Computed values

tetragonal BaHfN₂(001) covered by delafossite PtCoO₂(011̄2); r2SCAN+rVV10 (remark: this method failed a lab check: work of separation); work of interfacial separation: 0.93 J/m2
orthorhombic Zn₂SnO₄(010) [spinel (110)] covered by orthorhombic LaOS(201); r2SCAN+rVV10; work of interfacial separation: 1.58 J/m2; closest atomic contact across the interface: 1.95 Å; interface dipole: -0.50 eV
rhombohedral AgScO₂(011̄2) covered by cubic KZnF₃(100); r2SCAN+rVV10; work of interfacial separation: 1.00 J/m2; closest atomic contact across the interface: 1.94 Å; interface dipole: -0.07 eV
cubic SrN₂O₆(100) covered by tetragonal Cu₂ZnGeSe₄(001); r2SCAN+rVV10; work of interfacial separation: 0.22 J/m2; closest atomic contact across the interface: 2.39 Å; interface dipole: 0.19 eV
tetragonal HgCdTe₂(001) [zincblende (100)] covered by rhombohedral As(0001); r2SCAN+rVV10 (remark: this method failed a lab check: work of separation); work of interfacial separation: 0.28 J/m2
P-6m2 MoP(10-11) on P6/mmm ScB2(10-11); r2SCAN+rVV10; work of interfacial separation: 3.92 J/m2; closest atomic contact across the interface: 2.10 Å; work function difference (MoP minus ScB₂): 0.62 eV
cubic CaS(100) covered by cubic ZnSe(100); r2SCAN+rVV10; work of interfacial separation: 0.81 J/m2; closest atomic contact across the interface: 2.38 Å; interface dipole: 1.30 eV
Na(110) on a LaB₆(111) substrate; r2SCAN+rVV10; work of separation (WoS): 0.84 J/m2; work of adhesion W_ad (at most 2γ_metal): 0.53 J/m2; Young–Dupré contact angle: 0 deg; vertical distance across the interface: 2.33 Å